{"compound": "SnGa2Co2", "space_group": "No. 164", "system": "neutral gallium antisite on the cobalt site, 30-atom supercell, referenced to the pure elements", "method": "DFT-PBEsol", "ΔE_f [eV]": 0.64}
{"compound": "PdGdKO3", "space_group": "No. 12", "system": "neutral interstitial palladium, 36-atom supercell, referenced to the pure elements", "method": "DFT-r2SCAN", "remark": "doubtful: it includes the strain energy of another functional's geometry", "ΔE_f [eV]": 2.95}
{"compound": "Al4Ga3P3Sb4", "space_group": "No. 8", "system": "neutral gallium vacancy defect (next to 4 Sb), 42-atom supercell, referenced to the pure elements", "method": "DFT-r2SCAN", "remark": "doubtful: it includes the strain energy of another functional's geometry", "ΔE_f [eV]": 2.39}
{"compound": "WMo8", "space_group": "I4/mmm", "system": "neutral W-on-Mo antisite (next to 8 Mo), 27-atom cell, W-rich", "method": "DFT-r2SCAN", "ΔE_f [eV]": 0.00}
{"compound": "SnAg6Au5", "space_group": "No. 71", "system": "neutral gold vacancy defect (site 2 of 3), 36-atom supercell, referenced to the pure elements", "method": "DFT (LDA)", "remark": "doubtful: it includes the strain energy of another functional's geometry", "ΔE_f [eV]": 1.58}
{"compound": "Hf2Zr3N5", "space_group": "I4/mmm", "system": "neutral Hf vacancy, 50-atom cell, from the pure elements", "method": "DFT-HSE06", "remark": "doubtful: it includes the strain energy of another functional's geometry", "ΔE_f [eV]": 1.72}
{"compound": "IrPdZnSn", "space_group": "I-4m2", "system": "neutral Zn-on-Ir antisite, 32-atom cell, from the pure elements", "method": "DFT-r2SCAN", "ΔE_f [eV]": 1.22}
{"compound": "InAg2Y5", "space_group": "No. 140", "system": "neutral indium vacancy defect, 32-atom supercell, referenced to the pure elements", "method": "BEEF-vdW", "remark": "doubtful: it includes the strain energy of another functional's geometry", "ΔE_f [eV]": 2.43}
{"compound": "Cu5Pt4Ge", "space_group": "No. 2", "system": "neutral platinum vacancy defect (next to 7 Cu, 2 Ge and 3 Pt), 30-atom supercell, referenced to the pure elements", "method": "vdW-DF3-opt1", "remark": "doubtful: it includes the strain energy of another functional's geometry", "ΔE_f [eV]": 1.40}
{"compound": "PtSbAs", "space_group": "No. 198", "system": "neutral arsenic antisite on the platinum site, 48-atom supercell, referenced to the pure elements", "method": "OFR2", "remark": "doubtful: it includes the strain energy of another functional's geometry", "ΔE_f [eV]": 2.59}
{"compound": "Sc3TaPt12", "space_group": "P4/mmm", "system": "neutral Pt vacancy (site 1 of 5), 32-atom cell, from the pure elements", "method": "r2SCAN-L", "remark": "doubtful: it includes the strain energy of another functional's geometry", "ΔE_f [eV]": 1.95}
{"compound": "La2Te5", "space_group": "No. 63", "system": "neutral interstitial lanthanum, supercell size: 28 atoms, chemical potential limit: La-rich", "method": "PET-OMAD-S (machine-learned potential)", "remark": "doubtful: it includes the strain energy of another functional's geometry", "ΔE_f [eV]": 0.07}